Calculated properties

compound  symmetry  theory  per-atom electron population of the occupied O(2p) states  centroid of the occupied O 2p PDOS (E_VBM = 0) [eV]
Rh2TeO6  P42/mnm, tetragonal  r2SCAN meta-GGA  4.9  -4.99